Computed values

crystal & symmetry & system & method & remark & result \\
\hline
Ti$_{4}$Co$_{7}$Ge$_{3}$Si$_{3}$ & R3m, #160 & - & r²SCAN & - & lattice constant a 10.62 Å; lattice constant c 6.516 Å \\
Ta$_{8}$V & I4/mmm, #139 & (110) surface, slab thickness = 13.8 Å & r2SCAN+SOC & - & DOS near E$_{F}$ (about ±0.2 eV) 1.296 states/eV per atom \\
SrPd$_{2}$Ga$_{3}$ & P6/mmm, #191 & v$_{Sr}^{×}$ defect, 36-atom cell, μ$_{i}$ = μ$_{i}$(pure element) & BEEF-vdW & doubtful: it includes the strain energy of another functional's geometry & formation enthalpy 2.77 eV \\
HfTaSnSe6 & Cm & sheet, 1 layer & HSE06+D3(BJ) & - & DOS near E$_{F}$ (about ±0.2 eV) 0.186 states/eV per atom \\
Ta$_{2}$Ni$_{3}$ & P4/nmm, #129 & (100) surface, slab thickness = 9.4 Å & r²SCAN & - & surface energy 3.14 J/m^2 \\
RuAl2 & Fddd & - & GGA-PBEsol & - & computed occupied-unoccupied gap 0.064 eV \\
Y$_{2}$AuCuSi$_{2}$ & P$\bar{6}$m2, #187 & (11$\bar{2}$0) surface, slab thickness = 8.3 Å & HSE06 & - & computed band-gap energy 0.00 eV \\
ZrInTe & P4/nmm & P substituting for Te, 1 in 8 & r²SCAN & - & lattice constant a 4.003 Å; lattice constant c 9.008 Å; relative change in volume per atom -1.131 % \\
LaScZnIn & P4$_{2}$/mmc, #131 & - & PBEsol+SOC & - & DOS near E$_{F}$ (about ±0.4 eV) 0.932 states/eV per atom \\
YUBi$_{2}$ & P4/mmm, #123 & - & LDA & - & net magnetic moment μ 0.66 μB/atom \\
MoSTe & - & Sb$_{Mo}$ defect (8-fold site) in a sheet, 1-in-12 replacement & r2SCAN+rVV10 & - & energy of substitution 4.67 eV \\
Ir$_{3}$Ni$_{7}$ & C2/m, #12 & - & HSEsol & - & DOS near E$_{F}$ (about ±0.4 eV) 0.902 states/eV per atom \\